DFT results

Task: estimate the PET-MAD-S 1.6 (machine-learned potential) result for CdAt<sub>3</sub> (space group C2).
Answer: isotropic shear modulus μ (Hill approximation) 4.42 GPa, E<sub>VRH</sub> 11.19 GPa, ν (Hill average) 0.265, polycrystalline longitudinal elastic wave velocity v<sub>l</sub> 1.442 km s⁻¹, S-wave velocity of the polycrystalline material 0.815 km s⁻¹ and Debye characteristic temperature from elastic data 75.15 K

Q: What does HSE06 give for RbFeSe2 (space group C2/c)?
A: The E<sub>f</sub> is -0.97 eV per atom.

Task: estimate the PBEsol+SOC result for L12 Ni<sub>3</sub>In.
Answer: electronic density of states near the Fermi level (within about 0.2 eV) 1.073 states/eV per atom, highest spin magnetic moment among all atomic sites 0.236 μ_B and largest single-atom μ<sub>orb</sub> (magnitude) 0.020 μ_B

Q: What does vdW-DF-C09 give for sulfur(IV) oxide (space group P2<sub>1</sub>2<sub>1</sub>2<sub>1</sub>) (at 8 GPa)?
A: The wavenumber of the lowest-lying optical phonon at the Brillouin zone centre (negative if imaginary) is 105.4 cm⁻¹.

Q: What does PBEsol give for CMo<sub>2</sub> (space group P-3m1)?
A: The wavenumber of the lowest-lying optical phonon at the Brillouin zone centre (negative if imaginary) is 200.9 cm⁻¹.

Task: estimate the r2SCAN result for antiperovskite Ca3SnO (space group Pm-3m) (+1.5% biaxial strain in the (111) plane, other dimensions held) (remark: without LO-TO splitting).
Answer: ω<sub>max</sub>(Γ) 285 cm⁻¹

Task: estimate the PBEsol result for ordered Al<sub>0.8</sub>Ga<sub>0.2</sub>N (space group Immm).
Answer: harmonic average of the effective mass of holes over crystal directions 0.670 m_0, isotropic shear modulus μ (Hill approximation) 207.3 GPa, E<sub>VRH</sub> 490.4 GPa, ν (Hill average) 0.183 and polycrystalline longitudinal elastic wave velocity v<sub>l</sub> 10.51 km s⁻¹

Task: estimate the r2SCAN+rVV10 result for Ti<sub>2</sub>ZrS<sub>5</sub>Se (space group P3m1).
Answer: wavenumber of the lowest-lying optical phonon at the Brillouin zone centre (negative if imaginary) 26.84 cm⁻¹